Computed values

Formula, Space group, Case, Functional, Result
W2TeSe3, P-3m1, -, HSE06, calculated minimum direct band gap 1.12 eV
RaSnO3, "Pm-3m, #221", -, HSE06, calculated band gap 2.18 eV
La2ONBr, I-4m2, -, HSE06, calculated minimum direct band gap 3.12 eV; calculated Eg^SOC 2.38 eV; density 5.52 g/cc; E_hull (compound itself excluded from the hull) 12 meV/atom
ScMo3, "P4/nmm, #129", -, PBEsol, bulk modulus B0 149 GPa
Na8Mg2In4SnGeTeSe4S11, P1, -, r²SCAN, density 4.01 g/cc; E_hull (compound itself excluded from the hull) 63 meV/atom; cohesive energy of the solid 3.34 eV atom⁻¹
cadmium pyroniobate (Cd2Nb2O7), "I4_1md, #109", (112) surface plane, r²SCAN, specific surface energy 1.10 J/m2
Ba2PdH4, "Pnma, #62", -, r2SCAN+rVV10, density 5.51 g/cc; E_hull (compound itself excluded from the hull) -16 meV/atom; cohesive energy of the solid 3.25 eV atom⁻¹
BaTiN2, P4/nmm, -, r2SCAN+rVV10, density 5.61 g/cc; E_hull (compound itself excluded from the hull) -118 meV/atom; cohesive energy of the solid 5.78 eV atom⁻¹